Calculated properties

Q: What does harmonic transition-state theory on r2SCAN+rVV10//rev-vdW-DF2 give for the reaction MoCp(NO)* → Mo(NO)* + (Cp)* on Mo(110) (remark: the same calculation in rev-vdW-DF2 missed its lab check on barriers; the path may rise further; only an estimate, as no saddle converged)?
A: The base-10 logarithm of the forward reaction rate constant in s⁻¹ at 200 °C is 2.4, the base-10 logarithm of the forward reaction rate constant in s⁻¹ at 300 °C is 4.3 and the base-10 logarithm of the forward reaction rate constant in s⁻¹ at 400 °C is 5.7.